Compound & Space group & Case & Functional & Result \\
\hline
antifluorite Na2O & - & - & WC & calculated E_gap 1.98 eV \\
GeSiC2 & R3m, No. 160 & neutral carbon-on-silicon antisite (CSi), relative to the pure elements, supercell of 28 atoms & PET-OMat-S (machine-learned potential) & defect formation enthalpy ΔHf 3.73 eV \\
KY2AgO4 & C2/m, No. 12 & (010) facet, slab thickness = 3.4 Å & DFT (PBEsol) & ⟨dNN⟩ 2.139 Å; film thickness measured between the outermost atomic centers 3.289 Å; shortest interatomic distance 2.065 Å \\
CaCd2P2 & P-3m1, No. 164 & (11-20) facet, slab thickness = 4.3 Å & r2SCAN meta-GGA & ⟨dNN⟩ 2.626 Å; film thickness measured between the outermost atomic centers 2.305 Å; shortest interatomic distance 2.567 Å \\